formula, system, method, remark, result
amorphous InZnO_x (In/Zn = 1/1), "O atom (bonded to 2 In and 2 Zn; 3.39 Å from the defect) at an O vacancy holding one H (charge -1; as H on metal; the missing O was bonded to 1 In and 2 Zn; nearest metals Zn at 1.7 Å, In at 1.9 Å, Zn at 2.0 Å, Zn at 3.1 Å and Zn at 3.4 Å)", r2SCAN, "not checked against measurements; a learned potential made the glass; it may ionize in a larger cell; metals trap two of the electrons, and in HSE06 such forms are almost never as stable as charge +1; without the cell's charged background, about 0.2 eV higher per unit of positive charge; with the core hole its sign may differ", initial-state O 1s core-level binding energy shift relative to the O average in the defect-free film -0.12 eV; defect-induced initial-state shift in the O 1s binding energy of the same atom -0.17 eV
amorphous InGaZnO4 with 6.9 OH/nm², "band of the symmetric C-H stretch of CH3 bonded to C (3 modes per cell) at the reacting site after the step O-H* + Si(OEt)4 → O-Si(OEt)3* + EtOH, 1.2 nm² cell", PBEsol, "one small patch, and a learned potential made the glass; the product may have lower forms", bond length averaged over the stretching bonds 1.104 Å